crystal  system  method  remark  result
otherwise clean GaN(10-10) having one aluminum atom in the nearest like top site not bonded to the site  reaction NH3(g) + CH3* → NH2* + CH4(g) (exchange with a surface group; the molecule's H atom bonds to the surface group's C atom, and the rest of the molecule stays on the surface) at a surface Ga atom, N-H at a neighbouring site, 1.32 nm² periodic surface cell  HSE06-D3(BJ)//r2SCAN+rVV10  not checked against measurements; includes a rearrangement after desorption  E_des (product) -0.07 eV
single-silanol-terminated (101) surface of α-cristobalite SiO2 with a hydroxyl density of 4.9 nm⁻²  etch step (*CH2)2(*O)SiF + HF(g) + NH3(g) → (*CH2)2SiF2 + *OH + NH3(g) (HF breaking the Si-O back bond, with NH3 as the proton's relay; CH2 in place of two of the site's O neighbours), supercell cross-section 1.63 nm²  HSE06-D3(BJ)//r2SCAN+rVV10 with a CCSD(T) cluster correction  not checked against measurements; a better way to the gas may need less  energy required to desorb the volatile reaction product 0.40 eV
OH-terminated α-Al2O3(0001) with a bridging-OH coverage of 15.3 per nm²  reaction O-H* + Ta(NtBu)(NEt2)3 → O-Ta(NtBu)(NEt2)2* + HNEt2 (first ligand exchange), periodic surface cell, 1.37 nm²  HSE06-D3(BJ)//r2SCAN+rVV10  not checked against measurements; includes a rearrangement after desorption  E_des (product) -0.70 eV
NH2/NH-terminated a-Si3N4 (4.3 NH2 nm⁻², 4.3 NH nm⁻²)  etch step (*N)Si(OH)3 + H2O(g) → *NH + Si(OH)4(g) (H2O breaking the last Si-N back bond, with a neighbouring group of the surface as the proton's relay; once the site has reacted with 2 H2O), at the silicon atom originally bound to oxygen at 1.63, 1.64 and 1.64 Å and to nitrogen at 1.71 Å, with the 1.71 Å bond being cleaved, 1.16 nm² slab model  rev-vdW-DF2//r2SCAN+rVV10  not checked against measurements; a better way to the gas may need less; its edge-sharing tetrahedra may be unusually reactive; one patch of a glass that a learned potential made; one site of one small amorphous model; the surface is metastable, as it has a lower form  energy required to desorb the volatile reaction product 1.12 eV